compound  space group  functional  remark  formation enthalpy [eV per atom]
Ca$_4$H$_2$F$_2$BrCl$_3$  Fmm2  SevenNet-0+D3(BJ) (machine-learned potential)  -  -2.5
SnPbGe$_5$Se$_5$Te$_2$  Imm2  vdW-DF-C09  doubtful: it includes the strain energy of another functional's geometry  -0.3